| formula | space group | system | theory | remark | result |
|---|---|---|---|---|---|
| the aqueous conversion of [Ga(C5H7NO4)(H2O)3]⁺ (octahedral, singlet, ligand bound by 1 amine N and 2 carboxyl O) to [Ga(C5H8NO4)(OH)(H2O)3]⁺ (octahedral, singlet, ligand bound by 1 amine N and 1 carboxyl O, protonated at carboxyl O) | - | balanced by liquid water; ligand, in any protonation state: L-glutamate | r²SCAN-D4/SMD//B3LYP-D4 with no outer waters | not checked against measurements | ΔG° at 25 °C 0.0 kJ/mol |
| splitting of RhCl(CO)2* into RhCl(CO)* and CO* on the (211) face of rhodium with preadsorbed boron at 10.3 × 10¹⁴ cm⁻² | - | in-plane cell area 1.07 nm² | rev-vdW-DF2 | this method missed its lab check on clean surfaces' barriers | transition-state level on the energy profile, with the gas-phase reactant as zero -3.83 eV; transition-state destabilisation relative to the clean surface, both energies referenced to the gas (positive = less stable) 0.51 eV |
| breaking of the Al-As bond in a cluster model of AlAs, AlCl2(H2O)-AsH2, on reaction with HCl in the aqueous phase | - | pathway with the new ligand coordinating to the metal first, 3 additional explicit waters, preformed etchant complex at 1 mol/L | ωB97M-V/SMD//B3LYP-D4 | this method missed its lab check; the vibrations don't confirm a saddle; includes the metal's uptake of water; the metal may hold too few waters | free energy of the third transition state (Al-As bond breaking) with respect to the isolated reactants at 25 °C -60.3 kJ/mol |
| hydroxylated anatase TiO2(001) at a terminal OH coverage of 4.7 nm⁻² | - | N atom (bonded to C and N, and to Ti of the surface) of intact adsorbed 1,2,4-triazole, adsorbate coverage of 0.78 per nm² | r²SCAN ΔSCF on r²SCAN+rVV10 geometries | not checked against measurements; the real surface's full reconstruction is left out | core-level N 1s binding-energy shift (relative to N bonded to C and N in gaseous triazole) -0.04 eV; initial-state part of the N 1s shift (relative to N bonded to C and N in gaseous triazole) 1.65 eV; final-state (screening) part of the N 1s shift (relative to N bonded to C and N in gaseous triazole) -1.69 eV |
| bare Mo(110) | - | surface Mo atom (bonded to 10 Mo, and to N of the adsorbate; 0.1 Å above the adsorbate-free surface's top heavy atom) beside intact adsorbed SiH3(NMe2), coverage 0.89 per nm² | r²SCAN ΔSCF on r²SCAN+rVV10 geometries | its lab check passed, but had no case like this; at best metastable, as a reacted form is lower | BE(Mo 3d5/2) relative to the Fermi edge with single-line experimental calibration 227.84 eV; Mo 3d5/2 relative binding energy (substrate line set to zero) -0.05 eV; initial-state term of ΔEB(Mo 3d5/2) relative to the substrate line 0.08 eV; relaxation contribution to the Mo 3d5/2 chemical shift with respect to the substrate peak -0.13 eV |
| rocksalt MgO | - | gallium incorporated on the magnesium sublattice complexed with scandium incorporated on the magnesium sublattice, charge -1, spin 1/2, about C2v symmetry, nucleus: Sc with 6 O at 2.15 to 2.32 Å, part of the defect and with the most spin | DFT-HSE06 | not checked against measurements; the sign means little, as η is near 1 | scandium-45 quadrupole coupling constant (QCC) -8.02 MHz; η_EFG 0.98 |
| amorphous InGaZnO4 with one added Hf atom | - | charge state q = +4, lowest-energy site per supercell, averaged over supercells | DFT-r2SCAN | a learned potential made the glass | electrons lost by Hf according to Bader charge analysis 2.73 e; total magnetic moment 0.0 μ_B |
| OH-terminated α-cristobalite SiO2(101) with 4.9 single Si-OH groups per nm² | - | band of the torsion of OH bonded to Si (one mode per cell) at the reacting site after the step Ge-O-H* + Hf(NMe2)4 → Ge-O-Hf(NMe2)3* + HNMe2 (earlier: GeCl4 binds at O-H and loses Cl as HCl, then H2O replaces the grafted group's Cl with OH, releasing HCl (three times)), in-plane cell area of 1.6 nm² | DFT-PBEsol | not checked against measurements; the product may have lower forms; rough, from few k-points | IR band intensity per simulation cell (sum over both field directions parallel to the surface) 18 km/mol |
| loss of one H atom from adsorbed CH2NH2 to the surface, forming CHNH2* and H*, on Al-terminated NiAl(100) | - | - | optB88-vdW//rev-vdW-DF2 | the same calculation in rev-vdW-DF2 missed its lab check | ETS − EIS, with the adsorbed reactant as initial state 1.53 eV |
| ZrC | Fm-3m | Fe migration by the interstitial mechanism | PBEsol on r²SCAN geometries | not checked against measurements | barrier to long-range 3D migration 0.80 eV; formation energy of the highest transition state for Fe migration, referenced to bulk Fe 6.19 eV |
| amorphous In-Ga-Zn-O (In:Ga:Zn = 4:1:1) | - | In atom (neighbours O at 2.07, 2.11, 2.18 and 2.21 Å; H at 1.98 Å; nearest metal In at 3.26 Å; 1.98 Å from the defect) at an O vacancy holding one H (charge -1; as H on metal; the missing O was bonded to 4 In; nearest metals In at 1.8 Å, In at 2.1 Å, In at 2.5 Å, In at 2.5 Å and Ga at 3.4 Å) | HSE06 on r²SCAN geometries | such values missed their lab check, which had only other elements; a learned potential made the glass; it may ionize in a larger cell; metals trap two of the electrons, and in HSE06 such forms are almost never as stable as charge +1 | nuclear quadrupole interaction constant C_Q(¹¹⁵In) -282 MHz; quadrupolar asymmetry 0.74 |
| Cl_i in an Ru(0001)/a-HfO2/Ru(0001) stack | - | 1.8 angstrom from the electrode's outer atomic plane at interface no. 1, 10.5×10¹³ per square centimetre | LAK | one site in one model; only its sign was checked against measurements | change in electron barrier height, ΔΦB,n (positive = higher EWF) 0.04 eV |
| an extra Pt atom in amorphous Si2N2O | - | charge +2, Fermi level at mid-gap, mean over cells' lowest sites | PBEsol on r²SCAN geometries | not checked against measurements; a learned potential made the glass; the guest binds to a flaw of the glass in some cells | solution energy relative to bulk Pt 4.76 eV; incorporation energy relative to an isolated Pt atom -1.65 eV |
| pristine (10-10) facet of AlN | - | recoil ejection of Al from the surface, Al bound to the surface by 3 Al-N bonds and 0.21 Å lower than the top atom of the slab, kicked 50° off the outward normal along a random unobstructed azimuth, 0.93 nm² lateral cell, 0 K | DFT-r2SCAN | - | average Al-N bond length to the surface before the kick 1.81 Å; pre-kick Bader charge of the kicked Al 2.32 e; average QTAIM charge of the N atoms directly bonded to it before the impulse -2.37 e |
| reaction Si2H6* → 2 SiH3* on Si-terminated IrSi(011) (axes b < a < c) precovered with 4.4 PF3 per nm² | - | in-plane cell area 1.57 nm² | r²SCAN+rVV10//rev-vdW-DF2 | not checked against measurements; an adsorbed state may be short-lived | reaction energy with each species adsorbed separately -1.37 eV |
| InGaZnO4 | P2/m | sulfur incorporated on the oxygen sublattice, Ga and Zn ordered in rows, charge 0, Cs symmetry, atom: the defect's S, with 1 Ga and 3 In as neighbours | HSE06 at r²SCAN's lattice | the structure may be metastable in r2SCAN | highest single-atom vibrational wavenumber with all other atoms frozen 447 cm^-1 |
| clean Al(111) | - | C atom (bonded to 3 H and N; one of 8 alike) of intact adsorbed Ti(NMe2)4, adsorbate coverage of 0.91 per nm² | PBEsol ΔSCF on r²SCAN+rVV10 geometries | its lab check passed, but had no case like this; partly dissociated, with a bond stretched by over 18% | BE(C 1s) relative to the Fermi edge with single-line experimental calibration 285.73 eV |
| α-Al2O3 | - | fluorine incorporated on the oxygen sublattice complexed with germanium incorporated on the aluminum sublattice, charge +1, spin 1/2, about C1 symmetry, nucleus: O with 3 Al at 1.86 to 1.98 Å and 1 Ge at 2.09 Å, 2.09 Å from the atom with the most spin | r²SCAN on HSE06 geometries | this charge is never the stable one | e²qQ/h for ¹⁷O 2.52 MHz; net unpaired spin inside the atomic Voronoi polyhedron 0.080 electrons |
| non-crystalline In-Ga oxide of metal composition In:Ga = 1:5 | - | Ga atom (bonded to 5 O; 3.57 Å from the defect) at interstitial H (charge +1; as a hydroxyl; nearest metals Ga at 2.5 Å, In at 2.6 Å, Ga at 2.6 Å, Ga at 2.7 Å and In at 2.8 Å) | LAK on r²SCAN geometries | such values missed their lab check; a learned potential made the glass | ⁷¹Ga quadrupole coupling C_Q (eQV_zz/h) 14.4 MHz |
| P on Si's site near the interface of SiO2 on Si(001) (model 3) | - | at a depth of 1.5 Å in amorphous SiO2 from interface 2, 4-fold coordinated by O | DFT-HSE06 | one site in one model; one charge is only metastable; includes a wider rearrangement of the stack; this method missed its lab check | trap energy ET − EV for the +1/0 transition, referenced to the Si valence band 1.53 eV; thermodynamic transition level (+1/0), energy below the conduction band minimum of Si -0.41 eV; +1/0 trap level above the valence band edge of amorphous SiO2 5.59 eV; EC − Et (+1/0, a-SiO2) 1.88 eV |
| parallel-plate capacitor of wurtzite-type AlN(0001) with both Pt(111) plates grounded | - | 8 cation planes thick, fcc Pt strained to fit the film, abrupt single-domain model, with 2/3 N added for each outermost cation at its top interface, polarized away from the top interface | RPBE on r²SCAN+rVV10 geometries | the same calculation in HSE06 missed its lab check; an electrode reconstructed | n-type Schottky barrier with polarisation pointing away from the interface 3.36 eV; EC − EF at the interface that the polarisation points towards 3.05 eV; p-type Schottky barrier with polarisation pointing away from the interface 0.97 eV; p-type Schottky barrier with polarisation pointing towards the interface 1.28 eV |
| Ni2Al3 | P-3m1 | Ni2Al3-type (D5₁₃), relaxed shear on (0001) along [-12-10] | DFT-PBEsol | the same calculation in r2SCAN missed its lab check; the indices depend on the axes' setting, which may be turned 180° about c from the usual one | ideal shear strength (ISS) taken as the first peak in true stress 14.3 GPa |
| SiH2I on N(CH3)2-covered C54 TiSi2(111) (Si-terminated, initially 3.7 N(CH3)2/nm²) | - | in-plane cell area 1.36 nm² | RPBE//rev-vdW-DF2 | the same calculation in rev-vdW-DF2 missed its lab check on clean surfaces | E_f [SiH4(g)/HI(g)/H2(g) reference] 0.07 eV; weakening of adsorption relative to the clean surface (positive if weaker) 0.86 eV |
| PtAl2 | Fm-3m | freestanding 0.49-nm-thick (100)-oriented thin film, 3-atomic-layer slab, Al termination on both surfaces, 300 K, current ∥ [011] | PBEsol on rescaled r²SCAN geometries | not checked against measurements | ballistic conductance per unit width G/W 4.77 G₀/nm; ballistic conductance normalised to cross-sectional area 0.752 ×10¹⁵ S/m²; (G_bal/A)/(G_bal/A)_bulk 0.845; CRTA conductivity divided by the bulk value at identical τ 0.777 |
| Hf(NH2)F3* + H* → Hf(NH2)F2* + HF* on HfN(100) (Hf/N termination) | - | - | optB88-vdW//rev-vdW-DF2 | the same calculation in rev-vdW-DF2 missed its lab check; a lower path, on which other bonds change too, may exist; freeing the products takes more than this barrier; a much lower path may exist; the saddle is mainly another motion than the bond's breaking; a reactant or product has no intact minimum | energy barrier measured from the isolated adsorbed reactants 3.22 eV |
| OsAl | Pm-3m | Pd migration by the vacancy mechanism, on Al's site, paired with a vacancy of Al, rich limits set by the pure elements or spontaneous vacancies, ignoring other compounds | optB86b-vdW on r²SCAN geometries | the same calculation in r2SCAN missed its lab check; a lower, disordered structure isn't counted; an upper bound; diffusion in real samples may be far faster | activation energy for diffusion including vacancy formation in the osmium-rich limit 5.64 eV; activation energy for diffusion including vacancy formation in the aluminum-rich limit 6.38 eV |
| second TS of Zr-O bond breaking in the Zr-silicate model cluster Zr(OSiH3)2(OH)-OSiH3 by HF in aqueous solution | - | 3 further explicit waters, etchant at 1 mol/L, a path on which the metal first binds the new group; at this point: 2 H transfers | ωB97M-V/SMD//B3LYP-D4 | - | Wiberg bond index of the Zr–O bond to the leaving group 0.41; intrinsic atomic orbital partial charge on the central zirconium atom 1.76 e; leaving O atom charge (IAO) -0.94 e |
| zinc-blende SiGe | F-43m | Ga on Si's site next to interstitial O, an ordered alloy, charge -1, atom: Ga with 4 Ge at 2.39 to 2.42 Å, part of the defect | r²SCAN ΔSCF | such values missed their lab check, which had only other elements; one k-point can split like atoms by about 0.3 eV | Ga 2p binding energy minus that of gallium substituting for silicon in charge state -1 0.03 eV; initial-state contribution to the Ga 2p core-level shift relative to substitutional Ga on the Si site in charge state -1 0.05 eV; core-hole screening contribution to the Ga 2p binding-energy shift with respect to substitutional Ga_Si with charge -1 -0.02 eV |
| the aqueous cleavage of the Si-Ge bond of Si(GeH3)(SiH3)(OH)-GeH3 (a cluster model of SiGe) by HF | - | 3 further explicit waters, etchant at 1 mol/L, an alternative to the lowest path found, associative path | ωB97M-V/SMD//B3LYP-D4 | this method missed its lab check; rough, as a constrained structure stands in for a saddle; ωB97M-V's barriers for Ge and SiGe are far above those from measured etch rates | maximum Gibbs energy rise from the reactants or any minimum to a later transition state at 25 °C 75.0 kJ/mol |
| atomic N adsorbed on TiN(111), with a full layer of F in the places of the next N | - | coverage 1.08 per nm² | rev-vdW-DF2 | an idealized termination; a bond of the surface opens | d_min(N_ads-Ti_surf) 1.75 Å |
| Al(CH3)ClI adsorbed on Al/Cu-terminated θ-CuAl2(101) | - | - | detailed balance with unit sticking on RPBE//rev-vdW-DF2 | the same calculation in rev-vdW-DF2 missed its lab check on binding energies | lg(k_des/s⁻¹) at T = 200 °C 10.7; lg(k_des/s⁻¹) at T = 300 °C 11.8; lg(k_des/s⁻¹) at T = 400 °C 12.5 |
| GaSb:Mg (F-43m, [Mg] = 1.1×10²¹ cm⁻³, 6.25% of the Ga sublattice) | - | periodic neutral dopants, pristine r2SCAN+rVV10 cell | DFT-r2SCAN | - | mean Δa/a0 (free cell) 0.284 %; linear lattice strain per unit dopant concentration 2.59 Å3 |